{"compound": "a-InGaZnO4", "system": "In atom (bonded to 5 O; 3.45 Å from the defect) at an O vacancy (charge 0; the missing O was bonded to 1 In, 1 Ga and 1 Zn; nearest metals In at 1.6 Å, Ga at 1.6 Å, Zn at 2.7 Å, Zn at 3.1 Å and Ga at 3.4 Å)", "method": "r2SCAN", "remark": "such values missed their lab check, which had only other elements; a learned potential made the glass", "¹¹⁵In NQCC (C_Q) [MHz]": 117, "asymmetry η_Q of the quadrupole coupling tensor": 0.79}